Co1 Mo5 W2 (Pmmm, no. 47) by PBEsol+DMFT -> calculated E_gap 0.00 eV
Al2 Ca1 P2 (P63/mmc, no. 194) by DFT-HSE06 -> calculated E_gap 0.91 eV
Li1 O1 Tl1 (P63mc, no. 186) by PBEsol+D3(BJ) -> calculated E_gap 1.33 eV
Te2 Zr1 (P63/mmc, no. 194) by HSE06+D3(BJ) -> calculated E_gap 0.00 eV
Cu1 Ni2 Ti5 (Imm2, no. 44), at the lattice parameters of Ni2CuAl5 by HSE03 -> calculated E_gap 0.00 eV
Al2 As1 P1 (Pmn21, no. 31), +1.2% [010] uniaxial strain by evGW0@r2SCAN -> calculated E_gap 2.42 eV
As2 O6 Sr1 (P-31m, no. 162), under 7.5 GPa by HSE06@PBE -> calculated E_gap 5.93 eV
Cd4 Hg2 S5 Se1 (P3m1, no. 156) by DFT-PBEsol -> calculated E_gap 0.00 eV